Relaxed structures from a DFT study of CH3 adsorbed on Al/Sc-terminated Al3Sc(111) precovered with 8.6 Cl per nm²

They can include metastable forms and reference structures, such as a clean host or a free molecule. Learned potentials proposed many of the starting structures, and made any amorphous part.

A slab (Al48CCl10H3Sc16), relaxed in rev-vdW-DF2 with the first 32 atoms held:
78
Lattice="11.5808 0 0 -5.7904 10.0292 0 0 0 22.5" pbc="T T F"
Sc 0 0 6
Al 2.895 0 6
Sc 5.79 0 6
Al 8.686 0 6
Al -1.448 2.507 6
Al 1.448 2.507 6
Al 4.343 2.507 6
Al 7.238 2.507 6
Sc -2.895 5.015 6
Al 0 5.015 6
Sc 2.895 5.015 6
Al 5.79 5.015 6
Al -4.343 7.522 6
Al -1.448 7.522 6
Al 1.448 7.522 6
Al 4.343 7.522 6
Al 1.448 0.836 8.364
Al 4.343 0.836 8.364
Al 7.238 0.836 8.364
Al 10.133 0.836 8.364
Sc 0 3.343 8.364
Al 2.895 3.343 8.364
Sc 5.79 3.343 8.364
Al 8.686 3.343 8.364
Al -1.448 5.85 8.364
Al 1.448 5.85 8.364
Al 4.343 5.85 8.364
Al 7.238 5.85 8.364
Sc -2.895 8.358 8.364
Al 0 8.358 8.364
Sc 2.895 8.358 8.364
Al 5.79 8.358 8.364
Al 5.816 1.644 10.749
Sc 8.673 1.657 10.711
Al -1.502 4.18 10.669
Al 4.283 4.184 10.733
Al 7.245 4.202 10.73
Al 2.898 6.641 10.745
Al -2.881 6.664 10.701
Sc 5.787 6.689 10.748
Al -4.394 9.212 10.717
Al -1.423 9.232 10.736
Al 1.39 9.186 10.725
Al 4.37 9.237 10.716
Al -0.004 1.683 10.778
Sc 2.889 1.675 10.767
Al 1.433 4.186 10.786
Sc -0.01 6.667 10.777
Al 7.264 2.516 13.037
Al -1.502 2.641 12.972
Al 4.396 2.583 12.991
Al 5.821 4.958 12.978
Al -1.522 7.523 12.983
Al 4.263 7.528 12.986
Al -4.312 7.617 12.962
Al 1.47 7.591 13.01
Al -2.858 9.965 12.987
Al 2.934 9.953 12.964
Al 1.356 2.439 13.097
Al -0.032 4.911 13.073
Sc 0.001 0.036 13.226
Sc 8.665 5.047 13.156
Sc 5.804 0.02 13.272
Sc 2.874 5.004 13.267
Cl 9.717 0.318 15
C 0.956 1.749 14.991
Cl 6.884 4.983 15.011
Cl -1.88 6.507 15.015
Cl 3.899 6.645 15.038
Cl 6.659 8.337 15.032
Cl 3.852 0.037 15.058
Cl 6.791 1.648 15.073
Cl 3.879 3.375 15.06
Cl 1.011 5.028 15.093
Cl 0.921 8.375 15.068
H 0.829 0.707 15.318
H 0.138 2.336 15.429
H 1.893 2.055 15.475

A slab (Al48CCl10H3Sc16), relaxed in rev-vdW-DF2 with the first 32 atoms held:
78
Lattice="11.5808 0 0 -5.7904 10.0292 0 0 0 22.5" pbc="T T F"
Sc 0 0 6
Al 2.895 0 6
Sc 5.79 0 6
Al 8.686 0 6
Al -1.448 2.507 6
Al 1.448 2.507 6
Al 4.343 2.507 6
Al 7.238 2.507 6
Sc -2.895 5.015 6
Al 0 5.015 6
Sc 2.895 5.015 6
Al 5.79 5.015 6
Al -4.343 7.522 6
Al -1.448 7.522 6
Al 1.448 7.522 6
Al 4.343 7.522 6
Al 1.448 0.836 8.364
Al 4.343 0.836 8.364
Al 7.238 0.836 8.364
Al 10.133 0.836 8.364
Sc 0 3.343 8.364
Al 2.895 3.343 8.364
Sc 5.79 3.343 8.364
Al 8.686 3.343 8.364
Al -1.448 5.85 8.364
Al 1.448 5.85 8.364
Al 4.343 5.85 8.364
Al 7.238 5.85 8.364
Sc -2.895 8.358 8.364
Al 0 8.358 8.364
Sc 2.895 8.358 8.364
Al 5.79 8.358 8.364
Al 0.01 1.648 10.697
Al 5.801 1.619 10.74
Al -1.502 4.198 10.726
Al 1.469 4.212 10.738
Al 4.287 4.166 10.727
Al 7.262 4.218 10.722
Al 2.922 6.653 10.742
Sc 5.784 6.668 10.711
Al -4.4 9.191 10.676
Al 4.334 9.211 10.739
Sc 2.882 1.651 10.775
Sc 8.685 1.668 10.754
Al -2.904 6.687 10.765
Sc 0 6.69 10.758
Al -1.451 9.217 10.758
Al 1.413 9.198 10.753
Al 1.362 2.502 12.98
Al 7.157 2.508 12.983
Al -1.427 2.61 12.967
Al 4.365 2.565 13.007
Al 5.818 4.936 12.969
Al 0.035 4.961 12.989
Al -1.522 7.521 12.997
Al 4.381 7.513 13.029
Al 1.51 7.598 12.989
Al -4.389 7.666 12.986
Sc 11.534 0.023 13.137
Al -2.926 9.93 13.077
Al 3.001 9.995 13.074
Sc 8.661 5.049 13.246
Sc 2.911 5.027 13.265
Sc -0.006 10.021 13.266
C 3.966 9.951 14.927
Cl 0.954 1.48 15.015
Cl 6.878 1.571 15.041
Cl 9.581 3.37 15.038
Cl 0.99 5.009 15.042
Cl 6.769 5.223 15.021
Cl -1.941 6.67 15.044
Cl 0.871 8.311 15.049
Cl 3.903 0.055 15.086
Cl 3.82 3.351 15.063
Cl 3.889 6.678 15.084
H 4.898 9.395 15.171
H 9.785 0.885 15.449
H 3.187 9.337 15.405

A slab (Al48CCl10H3Sc16), relaxed in rev-vdW-DF2 with the first 32 atoms held:
78
Lattice="11.5808 0 0 -5.7904 10.0292 0 0 0 22.5" pbc="T T F"
Sc 0 0 6
Al 2.895 0 6
Sc 5.79 0 6
Al 8.686 0 6
Al -1.448 2.507 6
Al 1.448 2.507 6
Al 4.343 2.507 6
Al 7.238 2.507 6
Sc -2.895 5.015 6
Al 0 5.015 6
Sc 2.895 5.015 6
Al 5.79 5.015 6
Al -4.343 7.522 6
Al -1.448 7.522 6
Al 1.448 7.522 6
Al 4.343 7.522 6
Al 1.448 0.836 8.364
Al 4.343 0.836 8.364
Al 7.238 0.836 8.364
Al 10.133 0.836 8.364
Sc 0 3.343 8.364
Al 2.895 3.343 8.364
Sc 5.79 3.343 8.364
Al 8.686 3.343 8.364
Al -1.448 5.85 8.364
Al 1.448 5.85 8.364
Al 4.343 5.85 8.364
Al 7.238 5.85 8.364
Sc -2.895 8.358 8.364
Al 0 8.358 8.364
Sc 2.895 8.358 8.364
Al 5.79 8.358 8.364
Al 5.805 1.633 10.724
Al 1.465 4.224 10.68
Al 4.333 4.179 10.725
Al 7.254 4.215 10.749
Al -2.882 6.64 10.705
Sc -0.014 6.701 10.716
Al 2.906 6.664 10.727
Al -4.394 9.212 10.738
Al -1.435 9.248 10.726
Al 1.407 9.19 10.745
Al 4.368 9.245 10.732
Al 0.017 1.669 10.756
Sc 2.877 1.697 10.776
Sc 8.682 1.676 10.756
Al -1.454 4.192 10.76
Sc 5.783 6.685 10.759
Al 7.162 2.497 12.983
Al -1.43 2.591 13
Al 4.375 2.576 12.979
Al 0.121 4.982 12.98
Al -1.555 7.536 12.951
Al 1.429 7.509 13.033
Al 4.253 7.533 12.969
Al -4.31 7.599 12.986
Al -2.878 9.993 13.006
Al 2.917 9.961 12.991
Al 1.354 2.591 13.072
Al 5.912 4.977 13.075
Sc -2.895 5.029 13.232
Sc 2.927 5.022 13.153
Sc 11.567 0.021 13.269
Sc -0.02 10.012 13.251
Cl 9.648 0.047 15.049
Cl 6.728 1.611 15.041
Cl 9.52 3.343 15.042
Cl 3.68 3.406 15.016
C 6.683 5.054 14.981
Cl -1.706 6.53 15.007
Cl 3.678 6.628 15.017
Cl 3.858 0.012 15.059
Cl 0.945 1.628 15.089
Cl 6.652 8.312 15.053
Cl 0.9 8.355 15.06
H 7.675 5.416 15.298
H 5.991 5.779 15.429
H 6.522 4.084 15.466

A slab (Al48CCl10H3Sc16), relaxed in rev-vdW-DF2 with the first 32 atoms held:
78
Lattice="11.5808 0 0 -5.7904 10.0292 0 0 0 22.5" pbc="T T F"
Sc 0 0 6
Al 2.895 0 6
Sc 5.79 0 6
Al 8.686 0 6
Al -1.448 2.507 6
Al 1.448 2.507 6
Al 4.343 2.507 6
Al 7.238 2.507 6
Sc -2.895 5.015 6
Al 0 5.015 6
Sc 2.895 5.015 6
Al 5.79 5.015 6
Al -4.343 7.522 6
Al -1.448 7.522 6
Al 1.448 7.522 6
Al 4.343 7.522 6
Al 1.448 0.836 8.364
Al 4.343 0.836 8.364
Al 7.238 0.836 8.364
Al 10.133 0.836 8.364
Sc 0 3.343 8.364
Al 2.895 3.343 8.364
Sc 5.79 3.343 8.364
Al 8.686 3.343 8.364
Al -1.448 5.85 8.364
Al 1.448 5.85 8.364
Al 4.343 5.85 8.364
Al 7.238 5.85 8.364
Sc -2.895 8.358 8.364
Al 0 8.358 8.364
Sc 2.895 8.358 8.364
Al 5.79 8.358 8.364
Al 5.763 1.63 10.725
Sc 2.895 1.689 10.725
Sc 8.683 1.668 10.75
Al -1.481 4.227 10.726
Al 4.32 4.231 10.716
Al 7.278 4.196 10.74
Al 2.875 6.643 10.734
Al -4.37 9.243 10.675
Al 1.403 9.228 10.731
Al 4.371 9.197 10.705
Al -0.008 1.671 10.751
Al 1.478 4.163 10.761
Al -2.919 6.683 10.756
Sc -0.002 6.69 10.757
Sc 5.799 6.708 10.771
Al -1.451 9.202 10.764
Al -1.383 2.52 12.973
Al 4.421 2.518 12.972
Al 7.198 2.572 12.983
Al -0.044 4.945 12.993
Al 5.742 4.96 12.992
Al 1.524 7.508 12.995
Al -1.483 7.59 12.996
Al 4.304 7.587 12.981
Al -3.036 9.992 12.972
Al 2.826 9.952 12.972
Al 1.509 2.526 13.136
Al -4.276 7.6 13.074
Sc 11.548 0.015 13.157
Sc 5.752 0.001 13.255
Sc -2.907 5.035 13.262
Sc 2.89 4.966 13.252
Cl 7.682 0.055 15.034
Cl -0.874 1.592 15.013
Cl 4.659 1.568 15.039
C 1.902 3.21 15.034
Cl 7.801 3.319 15.035
Cl 1.917 6.587 15.046
Cl -0.935 8.366 15.047
Cl 4.999 8.418 15.011
Cl -1.003 5.086 15.053
Cl 4.817 5.063 15.064
Cl 7.713 6.639 15.086
H 2.739 3.844 15.363
H 2.121 2.23 15.488
H 0.985 3.596 15.49

A slab (Al48Cl10Sc16), relaxed in rev-vdW-DF2 with the first 32 atoms held:
74
Lattice="11.5808 0 0 -5.7904 10.0292 0 0 0 22.5" pbc="T T F"
Sc 0 0 6
Al 2.895 0 6
Sc 5.79 0 6
Al 8.686 0 6
Al -1.448 2.507 6
Al 1.448 2.507 6
Al 4.343 2.507 6
Al 7.238 2.507 6
Sc -2.895 5.015 6
Al 0 5.015 6
Sc 2.895 5.015 6
Al 5.79 5.015 6
Al -4.343 7.522 6
Al -1.448 7.522 6
Al 1.448 7.522 6
Al 4.343 7.522 6
Al 1.448 0.836 8.364
Al 4.343 0.836 8.364
Al 7.238 0.836 8.364
Al 10.133 0.836 8.364
Sc 0 3.343 8.364
Al 2.895 3.343 8.364
Sc 5.79 3.343 8.364
Al 8.686 3.343 8.364
Al -1.448 5.85 8.364
Al 1.448 5.85 8.364
Al 4.343 5.85 8.364
Al 7.238 5.85 8.364
Sc -2.895 8.358 8.364
Al 0 8.358 8.364
Sc 2.895 8.358 8.364
Al 5.79 8.358 8.364
Al 5.792 1.622 10.736
Al 0.007 1.672 10.701
Sc 8.677 1.684 10.721
Al 1.48 4.223 10.745
Al 4.282 4.185 10.742
Al 7.257 4.231 10.725
Sc 5.773 6.692 10.745
Al -4.37 9.181 10.657
Al 4.35 9.223 10.665
Sc 2.879 1.649 10.782
Al -1.492 4.185 10.756
Al -2.9 6.682 10.775
Sc 0.004 6.683 10.771
Al 2.928 6.691 10.784
Al -1.438 9.215 10.761
Al 1.437 9.204 10.778
Sc 0.017 0.026 13.034
Al 1.364 2.508 12.995
Al 7.139 2.519 12.969
Al 10.117 2.506 13.039
Al 4.363 2.575 13.019
Al 0.039 4.929 13.015
Al 5.814 4.952 12.991
Al -1.51 7.511 13.013
Al 1.502 7.599 13.022
Al -4.377 7.657 12.998
Al 3.024 9.983 12.985
Al -2.904 9.912 13.079
Al 4.371 7.628 13.155
Sc 8.674 5.011 13.269
Sc 2.919 5.055 13.305
Sc -0.001 10.022 13.271
Cl 0.827 1.351 15.011
Cl 6.957 1.529 15.013
Cl 6.776 5.182 15.041
Cl 3.913 0.069 15.092
Cl 3.771 3.326 15.077
Cl 9.601 3.337 15.079
Cl 0.982 5.028 15.073
Cl -1.945 6.666 15.055
Cl 0.921 8.346 15.066
Cl 3.896 6.687 15.154
